Calculated properties

According to DFT (r2SCAN), rhombohedral Ru2RhCo2 (11-20) (R3m, rhombohedral) (7.8 Å thick) (remark: doubtful: it includes the strain energy of another functional's geometry) has a γ_surf of 2.58 J/m2.
According to DFT (PBEsol), vacancy-ordered double perovskite Cs2PtBr6 (110) (Fm-3m, cubic) (15.0 Å thick) has a γ_surf of 0.11 J/m2.
At the DFT (PBEsol) level, the (0001) surface of D019 Ti3In (P63/mmc) (9.5 Å film) shows a γ_surf of 1.88 J/m2.
At the DFT (PBEsol) level, monoclinic Ni3Al4 (001) (C2/m, monoclinic) (4.6 Å thick) (remark: doubtful: it includes the strain energy of another functional's geometry) shows a γ_surf of 1.58 J/m2.
At the DFT (PBE) level, trigonal Ti2InN3 (10-10) (P-3m1, trigonal) (8.0 Å thick) (remark: doubtful: it includes the strain energy of another functional's geometry) shows a γ_surf of 1.20 J/m2.
According to PW91, orthorhombic ZrTiSi2 (100) (Pmn2_1, orthorhombic) (7.4 Å thick) (remark: doubtful: it includes the strain energy of another functional's geometry) has a γ_surf of 1.80 J/m2.
At the vdW-DF-cx level, the (010) surface of Sc2Pt3Si2 (Pbam) (13.1 Å film) (remark: doubtful: it includes the strain energy of another functional's geometry) shows a γ_surf of 2.17 J/m2.
According to DFT (LDA), cubic RuGe (110) (Pm-3m, cubic) (12.7 Å thick) has a γ_surf of 1.65 J/m2.